## TaN (P-62m, No. 189), I at a vacancy trap on the Ta sublattice, the lowest of the inequivalent Ta sites
r²SCAN results
remark: not checked against measurements; the small cell strains the interstitial, raising its energy; includes the vacancy's move to another kind of site
log10 of the vacancy-to-host-atom ratio at which half of the iodine is trapped at 100 °C: -104.1
log10 of the vacancy-to-host-atom ratio at which half of the iodine is trapped at 400 °C: -57.9
log10 of the vacancy-to-host-atom ratio at which half of the iodine is trapped at 800 °C: -36.5

## Ni3Al (Pm-3m, No. 221), I at a vacancy trap on the Ni sublattice
RPBE on rescaled r²SCAN geometries results
remark: not checked against measurements; run without spin, though r2SCAN would give the crystal moments; the lowest interstitial has a host atom off its site, which may take a high barrier to reach; in the undisturbed crystal it would dissolve less, bind to vacancies much more strongly and perhaps move faster; the small cell strains the interstitial, raising its energy
log10 of the vacancy-to-host-atom ratio at which half of the iodine is trapped at 100 °C: -60.2
log10 of the vacancy-to-host-atom ratio at which half of the iodine is trapped at 400 °C: -33.0
log10 of the vacancy-to-host-atom ratio at which half of the iodine is trapped at 800 °C: -20.4